According to GGA-PBEsol, MgVO$_3$ (Cmcm) (remark: doubtful) has an electron band mass of 2.15 m₀. At the GGA-PBEsol level, Mg$_2$LaCdP$_3$ (P6$_3$/mmc) shows an electron band mass of 0.52 m₀.